Calculated properties

crystal & symmetry & case & functional & remark & principal ¹¹⁹Sn hyperfine value (smallest in size) [MHz] & principal ¹¹⁹Sn hyperfine value (middle in size) [MHz] & principal ¹¹⁹Sn hyperfine value (largest in size) [MHz] \\
\hline
rutile SnO2 & P42/mnm & Al on Sn's site next to Nb on Sn's site, charge +1, spin 1/2, about Cs symmetry, nucleus: Sn with 6 O at 2.03 to 2.25 Å, 2.25 Å from the atom with the most spin & HSE & the isotropic part lacks core polarization & 73.8 & 78.1 & 92.8 \\